Simulation summary

Q: What does GGA-PBEsol give for NiSi$_3$P$_4$ in I-42m (+2% equibiaxial strain in (001))?
A: The (001) out-of-plane strain is -1.933 %.

Q: What does r²SCAN give for B$_2$NP in P-4m2 (-1% equibiaxial strain in (001))?
A: The (001) out-of-plane strain is 0.474 %.

Q: What does r²SCAN give for ordered Sn$_{0.5}$Ge$_{0.25}$Si$_{0.25}$ in P-4m2 (+3.6% equibiaxial strain in (001))?
A: The (001) out-of-plane strain is -3.005 %.

Task: estimate the GGA-PBEsol result for SnGeSi$_4$ in I-4m2 (+4.5% equibiaxial strain in (001)).
Answer: (001) out-of-plane strain -3.857 %

Task: estimate the GGA-PBEsol result for Na$_2$PtH$_4$ in I4/mmm (+1% equibiaxial strain in (001)).
Answer: (001) out-of-plane strain -0.536 %

Q: What does GGA-PBEsol give for BaCu$_2$S$_2$ in I4/mmm (-3% equibiaxial strain in (001)) (remark: doubtful)?
A: The (001) out-of-plane strain is 2.870 %.

Task: estimate the GGA-PBEsol result for ordered AlP$_{0.5}$As$_{0.5}$ in P-4m2 (-1% equibiaxial strain in (001)).
Answer: (001) out-of-plane strain 1.008 %

Task: estimate the GGA-PBEsol result for ordered Mg$_{0.5}$Zn$_{0.5}$Te in P-4m2 (-0.5% equibiaxial strain in (001)).
Answer: (001) out-of-plane strain 0.598 %